[r2SCAN] cubic LiRh2Sn [#216]: mass density = 9.19 g/cc, energy relative to competing phases = 293 meV/atom, total DOS at the Fermi energy = 0.91 per eV per atom
[HSE06+D3] monoclinic Zn2P2S6 [#12]: V/N = 18.9 Å³/atom
[r2SCAN] Ac3RuIr2Sn3 [P-62m]: V/N = 24.6 Å³/atom
[PBEsol, from the optical spectrum] orthorhombic Mg3AuAl2 [#51], wavelength: 250, thickness: 10: conduction-electron plasma energy = 6.30 eV
[r²SCAN+rVV10] orthorhombic LiIO2F2 [#74]: mass density = 4.43 g/cc, energy relative to competing phases = 34 meV/atom, cohesive energy per atom = 3.29 eV/atom
[HSE06] trigonal Mg2Zn2Nb2O9 [#165]: calculated Eg^dir = 4.46 eV
[r²SCAN+rVV10] HF·H2O [P3]: mass density = 1.65 g/cc, energy relative to competing phases = 39 meV/atom, cohesive energy per atom = 3.47 eV/atom
[HSE06] triclinic P4O7 [#1]: net magnetization = 0.00 μ_B/atom
[a calculation of effective masses (r²SCAN on HSE06's structure, without spin-orbit coupling)] orthorhombic TlAgS [#62]: direction-averaged hole mass = 0.79 m0, DOS effective mass of electrons mde = 0.61 m0, lightest principal electron mass = 0.22 m0, largest principal value of the conduction-band effective mass tensor = 0.84 m0, energy separation to the next conduction band at the CBM = 0.75 eV, DOS effective mass md* for holes = 1.21 m0
[r2SCAN] tetragonal ScRh2Sb [#139]: mass density = 9.41 g/cc, energy relative to competing phases = 25 meV/atom, cohesive energy per atom = 5.23 eV/atom, total DOS at the Fermi energy = 0.37 per eV per atom
[r2SCAN] ThCoC2 [Amm2]: r2SCAN square-wire resistivity ρ (w = 8 nm, T = 300 K) = 79.8 μΩ-cm
[r²SCAN+rVV10] LiBCl4 [I-4]: V/N = 22.1 Å³/atom